Simulation summary

At the r2SCAN level, Na2GaI3 [Immm] (remark: doubtful) shows an electron effective mass of 0.34 m_e.

According to r2SCAN, HfSi [Pnma] (lattice parameters set to TiSi values) has a density of states within about 0.2 eV of the Fermi level of 0.179 states/eV per atom.